Computed values

r2SCANh run on MgV2O6 (space group P-3) finished: calculated minimum direct energy gap = 3.88 eV, volumetric mass density = 4.00 g/cm3, energy above the convex hull of competing phases = 37 meV/atom
r²SCAN run on ZrGeTe (space group P4/nmm) finished: B_0 = 39 GPa
r2SCAN+rVV10 run on EuHg7P16 (space group P-6m2) finished: volume per atom = 21.5 Å^3/atom
r²SCAN run on rutile tantalum(IV) oxide (space group P42/mnm) finished: volumetric mass density = 10.06 g/cm3, energy above the convex hull of competing phases = 84 meV/atom, cohesive energy (E_coh) = 7.35 eV per atom, N(E_F) = 0.37 per eV per atom [lab value: density 10 g/cm³ (tetragonal, 298 K)]
r²SCAN run on CsRuIr2As3 (space group P21/m) finished: volumetric mass density = 8.03 g/cm3, energy above the convex hull of competing phases = 241 meV/atom, cohesive energy (E_coh) = 4.56 eV per atom, N(E_F) = 0.31 per eV per atom
r2SCAN+rVV10 run on GeNb2Te4 (space group C2/m) finished: volumetric mass density = 7.10 g/cm3, energy above the convex hull of competing phases = 176 meV/atom, cohesive energy (E_coh) = 4.32 eV per atom, N(E_F) = 0.48 per eV per atom
r²SCAN run on Bi2Sb3As3O12 (space group P-1) finished: elongation ratio of the Wulff shape = 1.22, Wulff shape flatness = 7.96, Wulff area ratio A_{hkl}/A_total for the dominant form = 82 %
r2SCAN+rVV10 run on Ag2SnTeSe2 (space group Cmc21) finished: net magnetic moment μ = 0.00 μB per atom